MACE-MPA-0 (machine-learned potential) gives NbTaTi<sub>2</sub>O<sub>8</sub> (space group C222, no. 21) a lowest ω<sub>opt</sub>(Γ) (< 0 if imaginary) of 43.73 1/cm.

HSE predicts that NbMnIrAl (space group F-43m, no. 216) has a lowest ω<sub>opt</sub>(Γ) (< 0 if imaginary) of 207.4 1/cm.